Simulation summary

Compound; Symmetry; Case; Theory; Remark; Result
trigonal Nb2ScBa3O9; #164; Ca-on-Ba substitution (site 2 of 2), 1 in 6; HSE06 hybrid DFT; -; density of states within about 0.4 eV of the Fermi energy 0.198 states/eV per atom
Mg14GaSn; P4/mmm; -; BLYP; -; density of states within about 0.4 eV of the Fermi energy 0.411 states/eV per atom
LuIr3B2; P6/mmm; neutral Lu vacancy, 36-atom cell; HSE06 hybrid DFT; -; density of states within about 0.4 eV of the Fermi energy 0.281 states/eV per atom
rhombohedral Sc2SbS; #160; neutral Sc vacancy (site 2 of 2), 28-atom cell; r2SCAN meta-GGA; -; density of states within about 0.4 eV of the Fermi energy 0.540 states/eV per atom
Mg3Hf2TaN6; C2/m; neutral Mg vacancy (site 1 of 2), 36-atom cell; r2SCAN+rVV10; -; density of states within about 0.4 eV of the Fermi energy 0.100 states/eV per atom
hexagonal AuMgBa; #187; La-on-Ba substitution, 1 in 8; vdW-DF3-opt2; -; density of states within about 0.4 eV of the Fermi energy 0.772 states/eV per atom
Ti2TaAg3Al6; I4mm; -; DFT (PBEsol); -; density of states within about 0.4 eV of the Fermi energy 0.637 states/eV per atom
tetragonal PdMoHf4; #123; Y-on-Hf substitution (next to 9 Hf, 1 Mo and 4 Pd), 1 in 16; r2SCAN+SOC; -; density of states within about 0.4 eV of the Fermi energy 1.156 states/eV per atom
rhombohedral CrMn4Se8; #166; neutral Se interstitial, 26-atom cell; r2SCAN meta-GGA; -; "density of states within about 0.4 eV of the Fermi energy 0.362 states/eV per atom; near-EF spin polarization 32.70 %; M_tot per cell 36.14 Bohr magnetons; largest local spin magnetic moment μ_spin 4.163 Bohr magnetons"
tetragonal PbAgCs2Cl6; #87; Te-on-Cl substitution (site 1 of 2), 1 in 18; r2SCAN meta-GGA; -; density of states within about 0.4 eV of the Fermi energy 0.299 states/eV per atom
hexagonal Ti5Si3N; #193; neutral Ti vacancy (17-fold site), 36-atom cell; TM; -; density of states within about 0.4 eV of the Fermi energy 0.571 states/eV per atom
Ir2Si; Pnma; Ni substituting for Si, 1 in 8; MS-B86bl; -; density of states within about 0.4 eV of the Fermi energy 0.574 states/eV per atom
orthorhombic In2Zn3Ge3N8; #35; -; DFT-LDA; -; density of states within about 0.4 eV of the Fermi energy 0.080 states/eV per atom
tetragonal Cr3Mo4; #139; W-on-Cr substitution (8-fold site), 1 in 15; HSE12s; -; density of states within about 0.4 eV of the Fermi energy 0.508 states/eV per atom
Ru2Cl5I; Amm2; -; MVS; -; density of states within about 0.4 eV of the Fermi energy 0.724 states/eV per atom
trigonal Y2MgS3; #164; -; DFT (PBEsol); doubtful; density of states within about 0.4 eV of the Fermi energy 0.244 states/eV per atom
MgMoPt6; P4/mmm; neutral Mo-on-Pt antisite (next to 4 Mg and 8 Pt), 32-atom cell; DFT (PBEsol); -; density of states within about 0.4 eV of the Fermi energy 0.803 states/eV per atom
Hf2NbSb; P4/mmm; Ti substituting for Nb, 1 in 8; HSE06 hybrid DFT; -; density of states within about 0.4 eV of the Fermi energy 0.517 states/eV per atom
Au3In4Sn2; P-3m1; neutral Au-on-Sn antisite, 36-atom cell; HSEsol; -; density of states within about 0.4 eV of the Fermi energy 0.322 states/eV per atom
rhombohedral Al2Pt4LaMg; #166; -; HSE06 hybrid DFT; -; density of states within about 0.4 eV of the Fermi energy 0.314 states/eV per atom
tetragonal GaCu2BaS4; #121; neutral Ga antisite on the S site, 32-atom cell; optPBE-vdW; -; density of states within about 0.4 eV of the Fermi energy 0.307 states/eV per atom
monoclinic W3TaS2Se6; #6; neutral Se vacancy (site 3 of 6), 24-atom cell; HSE06 hybrid DFT; doubtful: the average over energy may be far from the value at the Fermi level itself, and can even change the other way; density of states within about 0.4 eV of the Fermi energy 0.088 states/eV per atom
Rh2CuGe; Fm-3m; Ru substituting for Rh, 1 in 16; DFT (PBEsol); doubtful; density of states within about 0.4 eV of the Fermi energy 0.512 states/eV per atom
Pd2AgB; R3m; neutral Pd vacancy (site 2 of 2), 28-atom cell; r2SCAN meta-GGA; -; density of states within about 0.4 eV of the Fermi energy 0.223 states/eV per atom